DFT results

crystal  symmetry  functional  result
CsBaAs3  C2/m  r2SCAN+rVV10  closest As–As contact distance 2.47 Å; minimum barium–arsenic bond distance d_min 3.23 Å; minimum cesium–arsenic bond distance d_min 3.53 Å
monoclinic Cs₂NiVS₄  C2/c  r2SCAN+rVV10  minimum vanadium–sulfur bond distance d_min 2.16 Å; minimum nickel–sulfur bond distance d_min 2.23 Å; minimum cesium–sulfur bond distance d_min 3.45 Å
monoclinic Y₂Te₃  C2/c  r2SCAN+rVV10  minimum yttrium–tellurium bond distance d_min 3.05 Å
monoclinic SrInGe  C2/m  r²SCAN  minimum indium–germanium bond distance d_min 2.77 Å; minimum strontium–germanium bond distance d_min 3.21 Å
triclinic C₈H₁₁N₃O₆S  P1̄  r2SCAN+rVV10  minimum oxygen–sulfur bond distance d_min 1.46 Å
C7H10NO6P  P-1  r2SCAN+rVV10  minimum hydrogen–oxygen bond distance d_min 0.99 Å; minimum hydrogen–nitrogen bond distance d_min 1.04 Å; minimum carbon–hydrogen bond distance d_min 1.08 Å; minimum carbon–oxygen bond distance d_min 1.22 Å; closest C–C contact distance 1.38 Å; minimum phosphorus–oxygen bond distance d_min 1.51 Å
trigonal PbCrIO₆  P312  r²SCAN  minimum iodine–oxygen bond distance d_min 1.90 Å; minimum chromium–oxygen bond distance d_min 1.98 Å; minimum lead–oxygen bond distance d_min 2.55 Å
monoclinic Sr₂TiMoO₆  P2₁/c  r2SCAN+U  minimum titanium–oxygen bond distance d_min 1.93 Å; minimum molybdenum–oxygen bond distance d_min 1.99 Å; minimum strontium–oxygen bond distance d_min 2.58 Å
orthorhombic PdCu₅Au₆  Cmmm  r²SCAN  minimum copper–gold bond distance d_min 2.66 Å; minimum palladium–gold bond distance d_min 2.76 Å
La2CuAlSe5  Cmc21  r²SCAN  minimum copper–selenium bond distance d_min 2.36 Å; minimum aluminum–selenium bond distance d_min 2.44 Å; minimum lanthanum–selenium bond distance d_min 3.05 Å
hexagonal RbCePo₂  P6₃/mmc  r2SCAN+rVV10  minimum cerium–polonium bond distance d_min 3.28 Å; minimum rubidium–polonium bond distance d_min 3.71 Å
CsThMo2O8Cl  P21/c  r²SCAN  minimum molybdenum–oxygen bond distance d_min 1.71 Å; minimum thorium–oxygen bond distance d_min 2.39 Å; minimum thorium–chlorine bond distance d_min 2.83 Å; minimum cesium–oxygen bond distance d_min 3.12 Å
LiCuPu2O2Se2  P-4m2  r²SCAN  minimum plutonium–oxygen bond distance d_min 2.33 Å; minimum copper–selenium bond distance d_min 2.50 Å; minimum lithium–selenium bond distance d_min 2.50 Å
orthorhombic Na₂CuZnF₈  Cmmm  r²SCAN  minimum copper–fluorine bond distance d_min 1.81 Å; minimum zinc–fluorine bond distance d_min 1.83 Å; minimum sodium–fluorine bond distance d_min 2.21 Å
monoclinic Ba₂Al₂As₃  C2/m  r2SCAN+rVV10  minimum aluminum–arsenic bond distance d_min 2.41 Å; minimum barium–arsenic bond distance d_min 3.21 Å
triclinic RbLaVS₄  P1̄  r2SCAN+rVV10  minimum vanadium–sulfur bond distance d_min 2.17 Å; minimum lanthanum–sulfur bond distance d_min 2.93 Å; minimum rubidium–sulfur bond distance d_min 3.34 Å
triclinic C₂₂H₃₂Cl₂Cu₂N₆O₁₀  P1̄  r2SCAN+rVV10  minimum copper–oxygen bond distance d_min 1.90 Å
monoclinic Ni₂RuIr  Cm  r²SCAN  minimum nickel–ruthenium bond distance d_min 2.53 Å; minimum nickel–iridium bond distance d_min 2.54 Å
monoclinic MgNi₂TeO₆  P2₁/c  r2SCAN+U  minimum tellurium–oxygen bond distance d_min 1.92 Å; minimum magnesium–oxygen bond distance d_min 1.93 Å; minimum nickel–oxygen bond distance d_min 2.01 Å
orthorhombic Ca₃SbP  Pmmn  r2SCAN+rVV10  minimum calcium–phosphorus bond distance d_min 2.88 Å; minimum calcium–antimony bond distance d_min 3.02 Å
rhombohedral Zr₂RuZn₃  R3̄m  r²SCAN  closest Zn–Zn contact distance 2.56 Å; minimum ruthenium–zinc bond distance d_min 2.61 Å; minimum zirconium–ruthenium bond distance d_min 3.00 Å
triclinic C₂₀H₁₁ClN₂O₂  P1̄  r2SCAN+rVV10  minimum carbon–hydrogen bond distance d_min 1.08 Å; minimum carbon–oxygen bond distance d_min 1.22 Å; minimum carbon–nitrogen bond distance d_min 1.30 Å; closest C–C contact distance 1.38 Å; minimum carbon–chlorine bond distance d_min 1.74 Å
orthorhombic SrLaPdPt  Amm2  r²SCAN  minimum palladium–platinum bond distance d_min 2.89 Å; minimum lanthanum–platinum bond distance d_min 3.06 Å; minimum strontium–palladium bond distance d_min 3.11 Å
tetragonal Sc₃TiPd₄  I4/mmm  r²SCAN  minimum scandium–palladium bond distance d_min 2.78 Å; minimum titanium–palladium bond distance d_min 2.78 Å